DFT results

| formula | symmetry | method | remark | result |
|---|---|---|---|---|
| Si0.78125Ge0.1875Sn0.03125/Si0.90625Sn0.09375 on Si(001) | - | HSE06 with spin–orbit coupling | - | conduction band lineup (Si0.90625Sn0.09375 measured from Si0.78125Ge0.1875Sn0.03125) -0.0754 eV; valence band lineup (Si0.78125Ge0.1875Sn0.03125 measured from Si0.90625Sn0.09375) -0.0748 eV; theoretical band gap Eg of Si0.78125Ge0.1875Sn0.03125 0.843 eV; theoretical band gap Eg of Si0.90625Sn0.09375 0.693 eV |
| 1L MoS2 contacted by Ga(010) | - | r2SCAN+rVV10 | - | unrelaxed work of separation W_sep 0.567 J/m²; interfacial separation d_int 2.59 angstrom; contact work function 4.81 eV |
| Li4Hg3Sb | I4/mmm, #139 | r2SCAN+rVV10 | - | density 8.31 g/cm^3; E_compound − E_competing phases 47 meV atom⁻¹; cohesion energy 1.86 eV/atom; total DOS at the Fermi energy 0.24 per eV per atom |
| Nb4Sn3 | I-43d, #220 | DFT (r2SCAN) | - | ΔHf -0.03 eV/atom |
| Co(0001)/tetragonal zirconia-type ZrO2(001) stack | - | r2SCAN+rVV10 | - | equilibrium interface separation deq 1.60 angstrom |
| GeI2/WSe2 vdW heterojunction | - | r2SCAN+rVV10 with HSE06 band edges | - | conduction band lineup (GeI2 measured from WSe2) -0.0726 eV |
| La2O2Se(0001) [P-3m1] on a Ta3N5(001) [Cmcm] substrate, coincidence cell 2 | - | r2SCAN+rVV10 with HSE06 band edges | - | valence band lineup (La2O2Se measured from Ta3N5) -0.125 eV; conduction band lineup (La2O2Se measured from Ta3N5) 0.901 eV |
| TiN(100) [Fm-3m] with a LaS(100) [Fm-3m] overlayer, coincidence cell 2 | - | r2SCAN+rVV10 | - | work of separation 1.02 J/m²; shortest interatomic distance across the interface 2.52 angstrom; CPD -0.848 eV |
| La3Ga8 | Immm, #71 | DFT (r2SCAN) | - | G 50 GPa; elastic modulus 121 GPa |
| ZnS(0001)A [P6_3mc] [4H polytype] with an Al(111) [Fm-3m] overlayer | - | r2SCAN+rVV10 | - | shortest interatomic distance across the interface 2.28 angstrom; interface dipole potential step ΔV -0.809 eV |
| HfSe3(001) [P2_1/m] with an YB12(110) [Fm-3m] overlayer | - | r2SCAN+rVV10 | this method failed a lab check: work of separation | work of separation 1.18 J/m² |
| Au(111) on HfO2(101) (tetragonal zirconia structure) | - | r2SCAN+rVV10 | this method failed a lab check: a work of adhesion's change between two substrates | work of separation 0.700 J/m²; effective work of adhesion min(W_sep, 2γ_metal) 0.704 J/m²; Young contact angle θY 115 ° |